Calculated properties

MACE-MPA-0 (machine-learned potential) run on Cd3Tl in R-3m finished: elastic stiffness constant C44 = 5.36 GPa, Voigt-Reuss-Hill Poisson ratio ν_VRH = 0.444, polycrystalline P-wave velocity = 1.891 km/s, transverse wave speed cT in a polycrystalline solid = 0.603 km/s, Debye temperature (elastic) = 69.41 K
vdW-DF-cx run on MnP-type iron monophosphide (remark: doubtful) finished: DOS within ~0.2 eV of EF = 0.262 states/eV per atom
PET-OMAD-S (machine-learned potential) run on SbGaSeTe2 in R3m (remark: doubtful: it includes the strain energy of another functional's geometry) finished: ΔEf = -0.2 eV/atom
DFT (PBEsol) run on Mg4CuO5 in I4/mmm finished: density = 4.292 g/cm³, nearest-neighbor distance averaged over all atoms = 2.093 Å, unit-cell parameter a = 2.975 Å, unit cell dimension c = 21.05 Å, average distance from the Cu site to its 6 nearest neighbors = 2.106 Å
DFT (PBE) run on SnO, sheet finished: E_vac − E_CBM = 2.3 eV
PET-OMat-S+D3(BJ) (machine-learned potential) run on ordered Ga0.125Al0.875As in P-4m2, biaxially strained by +2% in the (001) plane finished: average volume per atom = 23 Å3/atom
DFT (PBEsol) run on VGe3 in Pm-3n, ε_[111] = +1.6%, uniaxial finished: DOS within ~0.2 eV of EF = 0.578 states/eV per atom, spin polarization P close to the Fermi level = -36.43 %, maximum site-projected spin moment = 1.395 μ_B, strain energy per atom = -0.038 meV per atom, σ_uniaxial (tensile > 0) = -0.165 GPa
DFT (PBE) run on hcp iridium in P6_3/mmc finished: density = 21.89 g/cm³, nearest-neighbor distance averaged over all atoms = 2.735 Å, unit-cell parameter a = 2.749 Å, unit cell dimension c = 4.455 Å, average distance from the Ir site to its 12 nearest neighbors = 2.742 Å [experiment: Ir (fcc, Fm-3m): density 22.65 g/cm³ (0 K)]